Calculated properties

With HSE06 ΔSCF on r2SCAN geometries, we obtain for a hydroxyl's O at interstitial H (charge -1; with two electrons trapped on metals) in amorphous InGaZnO4 (cooled at 270 K/ps) (remark: a learned potential made the glass; some sites may ionize in a larger cell; some sites aren't minima in HSE06; most sites include a lasting rearrangement of the glass; most sites are probably less stable than at charge +1) an O 1s XPS BE shift variability between sites (1 SD, n = 32) of 0.55 eV.